First-principles data

We ran DFT-HSE06 on the F_{i}–H_{i} complex in monoclinic hafnium(IV) oxide (total magnetic moment 1 μB for q = -1 and 0 μB for q = -2, metastable configuration at q = -2) (remark: one charge is never the lowest (negative U); the pair isn't bound at some charges; one charge would lose its carrier to a band; such barriers missed their lab check, and real ones can be far lower) and found that its classical capture barrier from the configuration-coordinate curves (electron capture at charge -1) is 0.21 eV and its Marcus capture barrier (electron capture at charge -1) is 0.20 eV.